Calculated properties

| Compound | Symmetry | Case | Method | Remark | Result |
|---|---|---|---|---|---|
| orthorhombic Cs$_2$PdH$_2$ | Pnnm, orthorhombic | (001) surface plane, 8.1 Å slab | HISS+SOC | - | theoretical energy band gap 2.20 eV |
| tetragonal Ir$_3$Co$_5$ | I4/mmm, tetragonal | neutral cobalt-on-iridium antisite defect (next to 8 Co and 4 Ir), 32-atom supercell | r2SCAN+rVV10 | - | near-Fermi-level density of states (DOS, window half-width ≈ 0.4 eV) 0.976 states/eV per atom; spin polarisation near the Fermi level -42.93 %; net μ$_{spin}$ per cell 50.68 Bohr magnetons; maximum spin magnetic moment on a single atom 2.104 Bohr magnetons |
| tetragonal Sr$_5$Bi$_2$O$_2$ | P4/mmm, tetragonal | oxygen-site fluorine, site fraction 1/8 | HSE06 | doubtful | theoretical widest band gap in the vicinity of the Fermi level 1.204 eV |
| monoclinic Co$_2$PdNi$_3$ | C2/m, monoclinic | - | PBEsol | - | polycrystalline longitudinal elastic wave velocity v$_l$ 6.026 km s⁻¹; polycrystalline transverse sound velocity 3.197 km s⁻¹; θ$_D$^el 475.6 K |
| tetragonal ordered Sr$_{0.75}$Ca$_{0.25}$S | P4/mmm, tetragonal | (110) surface plane, 8.8 Å slab | r2SCAN | - | specific surface energy 0.45 J m⁻² |
| Hf$_2$SnSe$_6$ | - | tin-site vanadium in a sheet, site fraction 1/4 | HSE06 | - | electron affinity (EA) 5.36 eV |
| tetragonal Ca$_2$ScPd$_3$ | P4/mmm, tetragonal | (101) surface plane, 9.6 Å slab | PET-OMAD-S (machine-learned potential) | - | specific surface energy 1.19 J m⁻² |
| FePdNi | P-6m2 | - | HSE06 | - | magnetization M 1.52 Bohr magnetons per atom |
| monoclinic K$_2$N$_2$F | C2/m, monoclinic | - | PET-MAD-S 1.6 (machine-learned potential) | - | incompressibility 26 GPa |
| In3Al3As4Sb2 | Cm | - | M08-HX | - | theoretical widest band gap in the vicinity of the Fermi level 3.121 eV; theoretical energy separation between the highest filled and lowest empty states 3.121 eV |
| SnSi4Ge5 | R3m | - | HISS | - | near-Fermi-level density of states (DOS, window half-width ≈ 0.4 eV) 0.015 states/eV per atom |
| tetragonal NaMg$_2$AlS$_4$ | I$\bar{4}$2m, tetragonal | (100) surface plane, 6.0 Å slab | HISS | - | ionization energy 6.77 eV |
| orthorhombic Co$_2$PtNi$_4$ | Imm2, orthorhombic | (100) surface plane, 6.3 Å slab | BEEF-vdW | - | magnetization M 0.98 Bohr magnetons per atom |
| AuBa2N (11-20) | #166 | t_film = 14.0 Å | HSE12s+SOC | doubtful: it includes the strain energy of another functional's geometry | specific surface energy 0.42 J m⁻² |
| tetragonal InSn$_3$ | I4/mmm, tetragonal | - | PET-MAD-S 1.6 (machine-learned potential) | doubtful: it relaxed to a cell whose proportions differ from the given one's by over 8% | lowest zone-center optical phonon frequency (negative if imaginary) 43.20 cm⁻¹ |
| kesterite-type ZnCu2GeS4 | - | Sc_Cu center (site 1 of 2), on 1 of 8 sublattice sites | PBEsol | doubtful | net μ$_{spin}$ per cell 0.372 Bohr magnetons; maximum spin magnetic moment on a single atom 0.092 Bohr magnetons |
| Cs2CeI3Br3 | P1 | - | r2SCAN | - | ΔH$_f$ -1.93 eV per atom |
| monoclinic In$_2$Ga$_2$Se$_5$Te | Cm, monoclinic | 2D sheet, thickness 1 layer | rVV10 | doubtful | electron affinity (EA) 5.38 eV |
| rhombohedral B$_5$PAs$_3$Sb | R3m, rhombohedral | (11$\bar{2}$0) surface plane, 3.4 Å slab | r2SCAN+D3(BJ)-ATM | - | ionization energy 5.56 eV |
| TaW3S5Se3 | P1 | neutral Se vacancy (site 1 of 3), 24-atom cell | rev-vdW-DF2 | - | near-Fermi-level density of states (DOS, window half-width ≈ 0.4 eV) 0.322 states/eV per atom |
| orthorhombic BaAg$_2$Sb$_2$ | Cmme, orthorhombic | barium-site lanthanum, site fraction 1/6 | WC | - | near-Fermi-level density of states (DOS, window half-width ≈ 0.4 eV) 0.278 states/eV per atom |
| ScIn2AlN4 | R-3m | neutral Al-on-In antisite, 32-atom cell | PBEsol | - | theoretical widest band gap in the vicinity of the Fermi level 1.684 eV; theoretical energy separation between the highest filled and lowest empty states 1.684 eV |
| rhombohedral Rb$_3$KIn$_4$Sb$_4$H$_4$ | R3m, rhombohedral | - | PBEsol0 | doubtful: it includes the strain energy of another functional's geometry | E$_{mix}$ (ref. KInSbH and RbInSbH, both R3m) 0.245 meV per atom |
| Ti3Pt | Pm-3n | Ir substituting for Pt, 1 in 8 | PBEsol | - | ΔE$_{sub}$ 0.37 eV |